DFT results

Compound, Symmetry, Case, Functional, Result
Cu2ZnO4, No. 227, -, r2SCAN, volume 10 Å^3/atom
CoPtBe2, Fm-3m, "double counting: fixed, bands: pbesol, kelvin: 600", PBEsol+DMFT at 600 K with a fixed double counting, magnetic-ion contribution to the states at the poorer edge of the DMFT gap (0 if there is no gap or a wide band sets it) 0.00 %
Mo3O4, No. 141, -, r2SCAN+U, volume 13 Å^3/atom
NaInGe, P4/nmm, -, r2SCAN, volume 25 Å^3/atom